First-principles data

1. β-Mo2N(101) on orthorhombic LaScO3(111): r2SCAN+rVV10 shortest distance across 1.99 Å, interface dipole 2.02 eV
2. AlB2-type ThNi2(10-11) on cubic BeSe(100): r2SCAN+rVV10 shortest distance across 2.12 Å, interface dipole -0.960 eV
3. fcc Ag(110) on cubic InSb(110), coincidence cell 2: r2SCAN+rVV10 shortest distance across 2.67 Å, interface dipole -0.198 eV
4. Pm-3m BaZrO3(110) on Pn-3m Cu2O(110): r2SCAN+rVV10 shortest distance across 1.80 Å